DFT results

## lanthanum palladium boride LaPd7B2 (P-6m2)
r2SCAN meta-GGA results
mass per unit volume: 8.22 g cm⁻³
decomposition energy (negative if stable): 200 meV atom⁻¹
atomization energy per atom: 4.81 eV per atom
DOS at EF: 0.36 per eV per atom

## Ga2BAs3O12 (C2)
HSE06 hybrid DFT results
calculated direct gap Eg^dir: 5.63 eV
mass per unit volume: 4.09 g cm⁻³
decomposition energy (negative if stable): 26 meV atom⁻¹

## brannerite-type ZnV2O6 (C2/m)
r2SCAN meta-GGA results
conduction-band density of states effective mass: 10.70 m_e
m*e along the lightest axis: 1.96 m_e
maximum directional electron effective mass: 12.96 m_e
vertical energy gap from the conduction band edge to the next band up: 0.25 eV
valence-band DOS effective mass: 2.80 m_e
lowest hole effective mass in any crystal direction: 0.98 m_e

## zirconium aluminum antimonide ZrAlSb (Pnma)
DFT (PBEsol) results
V/N: 21 Å^3/atom

## cubic dimagnesium germanide
a fit to the RPA's screening (on r2SCAN's bands) results
range-separation parameter μ: 1.12 Å⁻¹

## calcium technetium silicide CaTcSi (P4/nmm)
r2SCAN+rVV10 results
mass per unit volume: 4.53 g cm⁻³
decomposition energy (negative if stable): 82 meV atom⁻¹
atomization energy per atom: 4.98 eV per atom
DOS at EF: 0.52 per eV per atom

## rhenium aluminum germanide Re2Al3Ge (P4mm)
DFT (PBE) results
mass per unit volume: 9.99 g cm⁻³
decomposition energy (negative if stable): 39 meV atom⁻¹
atomization energy per atom: 5.18 eV per atom
DOS at EF: 1.01 per eV per atom

## LiHgB3O6 (P21)
HSE06 hybrid DFT results
remark: without LO-TO splitting
top zone-centre optical mode: 1580 cm⁻¹